Calculated properties

IrRhSb (Pnma, #62), (101) surface plane by DFT (r2SCAN) -> surface energy 1.16 J/m^2
AsBi₁₂O₂₀ (I23, #197) by r2SCAN+rVV10 -> modulus of rigidity 33 GPa, Young's modulus 83 GPa
GaRu₂Sc (Fm3̄m, #225), (110) surface plane by DFT (r2SCAN) -> surface energy 1.80 J/m^2
BiMg₂Mo₆O₂₄Sc (Pc, #7) by DFT (r2SCAN) -> volume 17.1 Å^3/atom
TiSb (P213), interstitial O by DFT (r2SCAN) -> binding energy (BE) of one additional O atom 2.50 eV, relaxation volume of one O interstitial 11.9 Å3, change in the cell's net magnetic moment due to a single oxygen interstitial 0.00 μ_B
B₅Ca₁₀N₁₅NaSr₄ (P4/m, #83) by DFT (r2SCAN) (remark: the magnetic order is undecided) -> net spin moment 0.03 μB per atom
N₃Ti₄ (C2/m, #12) by DFT (r2SCAN) -> volume 10.8 Å^3/atom
As₃O₁₅Ta₂V (Cc, #9), (101̄) surface plane by HSE06, with the vacuum from r2SCAN+rVV10 -> electron affinity χ of the lowest-energy surface calculated with HSE06 6.42 eV
B₂Cd₂Co₁₁Zr₃ (R3̄m, #166) by DFT (r2SCAN) -> net spin moment 0.00 μB per atom
LaP₂S₇Tl₂ (C2/m, #12) by r2SCAN+rVV10 -> net spin moment 0.00 μB per atom
Sc3RuBr4 (P21/m) by r2SCAN+rVV10 -> highest magnetic moment on any atom 0.25 μ_B, μ_0M 0.00 T, energy change from FM to the most stable non-FM ordering -21 meV per magnetic atom
SrTa18Mo16As4 (P4/mmm), no spin by r2SCAN+rVV10 -> volume 17.5 Å^3/atom
N₄TaTi₄ (I4/m, #87) by DFT (r2SCAN) -> ρ 7.44 g cm⁻³, energy above the convex hull of competing phases 41 meV/atom, crystal binding energy relative to isolated atoms 6.78 eV/atom, electronic density of states at the Fermi level N(E_F) 0.40 per eV per atom
CuGaZr (F4̄3m, #216) by r2SCANh -> calculated E_g^dir 0.22 eV, calculated band gap with SOC 0.14 eV, ρ 7.08 g cm⁻³, energy above the convex hull of competing phases 67 meV/atom
AlGa₅Ta₂ (P2₁, #4) by r2SCAN+rVV10 -> ρ 9.93 g cm⁻³, energy above the convex hull of competing phases 0 meV/atom, crystal binding energy relative to isolated atoms 4.71 eV/atom, electronic density of states at the Fermi level N(E_F) 0.14 per eV per atom
K₂O₃Re (Immm, #71), (001) surface plane by r2SCAN+rVV10 -> surface energy 0.32 J/m^2